Compound; Symmetry; Case; Functional; Remark; Formation energy from the elements [eV per atom]; observed
Sc3In2GaN6; C2/m; -; MACE-MPA-0+D3(BJ) (machine-learned potential); -; -1.0; -
Si5C3Ge2; Cm; -; DFT-PBEsol; doubtful: it relaxed to a cell whose proportions differ from the given one's by over 8%; 0.2; -
Sc4Sb4SeS5Te6; -; sheet; PET-OMat-S (machine-learned potential); -; -0.8; -
tetragonal perovskite SrHfO3; -; -; DFT-PBEsol; -; -3.5; SrHfO3 (Pnma): formation enthalpy -426.26 kcal/mol (298 K)